Calculated properties

BePbCd$_{2}$S$_{4}$ (I$\bar{4}$2m)
functional: HSE
average volume per atom: 23.7 Å³ per atom

TlInPBi (Cc)
functional: r²SCAN
average volume per atom: 32.6 Å³ per atom